DFT results

Q: What does r2SCAN+rVV10 give for monolayer MoS2 with 11.5 × 10¹⁴ cm⁻² of its sulfur atoms replaced by fluorine (1.40 nm² slab cell) (remark: from a provisional projection)?
A: The F-Mo ICOHP (avg.), added F attached to 3 Mo is -1.88 eV and the avg. F-Mo bond order from ICOBI, added F on 3 Mo is 0.22.

Task: estimate the r2SCAN+rVV10 result for Mo(110)-(2×1)-O (0.5 ML, threefold hollow sites) after adsorption of 3.6 F atoms/nm² (1.12 nm² slab cell) (remark: from a provisional projection).
Answer: F-Mo ICOHP (avg.), added F attached to 3 Mo -1.84 eV and avg. F-Mo bond order from ICOBI, added F on 3 Mo 0.20